Simulation summary

formula, case, method, remark, "difference in cell dipole moment, after minus before adsorption (positive if its positive end points outward) [e Å]", ZPE correction to E_ads [eV], "adsorption entropy ΔS_ads at 250 °C and 1 bar, harmonic approximation [J/(mol K)]"
amorphous SiO2 film surface with an areal OH density of 4.1/nm², "1-octanethiol adsorbed, 2.90 nm² cell", r²SCAN+rVV10, one patch of a glass that a learned potential made; the slab has a lower form, -0.16, 0.03, -198
"amorphous Si3N4 with 4.3 NH2 and 4.3 NH per nm², carrying the product of N-H* + RuCp2 → N-Ru(C5H5)* + CpH", "H2 adsorbed, 1.16 nm² cell", r²SCAN+rVV10, one patch of a glass that a learned potential made; the reference surface relaxed to a lower form; the slab has a lower form, 0.00, 0.07, -84
amorphous Al2O3 with 7.2 OH per nm², "acetylacetone (enol) adsorbed, 1.11 nm² cell", r²SCAN+rVV10, one patch of a glass that a learned potential made; the slab has a lower form, 0.49, 0.07, -205